Computed values

Task: estimate the HLE17 result for HfSn₃S₃Se₅ [P3m1] ((0001) biaxial strain, ε = +1%).
Answer: energy at which optical absorption first reaches 10 per micrometre 1.953 eV, reflectance at 589 nm 32.75 %, refractive index at a wavelength of 589 nm 3.559, extinction coefficient k at 589 nm 0.618, refractive index at a wavelength of 193 nm 1.981 and extinction coefficient k at 193 nm 2.160

Task: estimate the HSE06 hybrid DFT result for HgLi₂SiSe₄ [Pmn2₁].
Answer: energy at which optical absorption first reaches 10 per micrometre 3.076 eV, reflectance at 589 nm 19.66 %, refractive index at a wavelength of 589 nm 2.593, extinction coefficient k at 589 nm 0.000, refractive index at a wavelength of 193 nm 2.309 and extinction coefficient k at 193 nm 1.427

Q: What does TASK give for Sn₃Cl₂Br₄ [P-3m1]?
A: The energy at which optical absorption first reaches 10 per micrometre is 4.211 eV, the reflectance at 589 nm is 13.84 %, the refractive index at a wavelength of 589 nm is 2.185, the extinction coefficient k at 589 nm is 0.000, the refractive index at a wavelength of 193 nm is 2.040 and the extinction coefficient k at 193 nm is 1.565.

Task: estimate the evGW0@r2SCAN result for Sc₃AsS₃ [Cm].
Answer: energy at which optical absorption first reaches 10 per micrometre 3.885 eV, reflectance at 589 nm 15.32 %, refractive index at a wavelength of 589 nm 2.286, extinction coefficient k at 589 nm 0.000, refractive index at a wavelength of 193 nm 2.402 and extinction coefficient k at 193 nm 1.495

Q: What does LC-ωPBE give for post-perovskite MgSiO₃ (under 4.5 GPa)?
A: The energy at which optical absorption first reaches 10 per micrometre is 14.08 eV, the reflectance at 589 nm is 4.531 %, the refractive index at a wavelength of 589 nm is 1.541, the extinction coefficient k at 589 nm is 0.000, the refractive index at a wavelength of 193 nm is 1.579 and the extinction coefficient k at 193 nm is 0.000.
Experiment gives MgSiO3 (enstatite) at ambient pressure a refractive index of 1.66 (at 589 nm, single listed value).

Task: estimate the GGA-PBEsol result for ZnPb₂Ge₂O₇ [P-42₁m] (under 9 GPa).
Answer: energy at which optical absorption first reaches 10 per micrometre 3.564 eV, reflectance at 589 nm 16.05 %, refractive index at a wavelength of 589 nm 2.337, extinction coefficient k at 589 nm 0.004, refractive index at a wavelength of 193 nm 2.216 and extinction coefficient k at 193 nm 1.129

Task: estimate the RS-DDH result for AlAsSiS [P3m1] ((0001) biaxial strain, ε = +0.5%).
Answer: energy at which optical absorption first reaches 10 per micrometre 3.210 eV, reflectance at 589 nm 24.05 %, refractive index at a wavelength of 589 nm 2.925, extinction coefficient k at 589 nm 0.000, refractive index at a wavelength of 193 nm 2.266 and extinction coefficient k at 193 nm 1.968

Q: What does r2SCAN meta-GGA give for TiPbGeO₅ [C2/c] (under 4 GPa)?
A: The energy at which optical absorption first reaches 10 per micrometre is 3.061 eV, the reflectance at 589 nm is 18.27 %, the refractive index at a wavelength of 589 nm is 2.493, the extinction coefficient k at 589 nm is 0.000, the refractive index at a wavelength of 193 nm is 2.131 and the extinction coefficient k at 193 nm is 1.131.

Task: estimate the LC-ωPBE result for TaSrNO₂ [Pmc2₁] (+2% [010] uniaxial strain).
Answer: energy at which optical absorption first reaches 10 per micrometre 7.767 eV, reflectance at 589 nm 10.35 %, refractive index at a wavelength of 589 nm 1.948, extinction coefficient k at 589 nm 0.000, refractive index at a wavelength of 193 nm 2.178 and extinction coefficient k at 193 nm 0.000

Task: estimate the r2SCAN meta-GGA result for Ga6PAs5 [R3].
Answer: energy at which optical absorption first reaches 10 per micrometre 2.438 eV, reflectance at 589 nm 34.03 %, refractive index at a wavelength of 589 nm 3.790, extinction coefficient k at 589 nm 0.197, refractive index at a wavelength of 193 nm 1.379 and extinction coefficient k at 193 nm 2.907

Task: estimate the r2SCAN meta-GGA result for Mg2Cd2ZnSe5 [Imm2].
Answer: energy at which optical absorption first reaches 10 per micrometre 3.279 eV, reflectance at 589 nm 20.34 %, refractive index at a wavelength of 589 nm 2.642, extinction coefficient k at 589 nm 0.053, refractive index at a wavelength of 193 nm 2.103 and extinction coefficient k at 193 nm 1.709

Task: estimate the TM result for ε-Bi₂O₃ [Pccn].
Answer: energy at which optical absorption first reaches 10 per micrometre 3.168 eV, reflectance at 589 nm 20.27 %, refractive index at a wavelength of 589 nm 2.638, extinction coefficient k at 589 nm 0.000, refractive index at a wavelength of 193 nm 2.032 and extinction coefficient k at 193 nm 1.743
In the lab, Bi2O3 (monoclinic, P21/c) shows a refractive index of 2.45 (at 589 nm, only one index listed).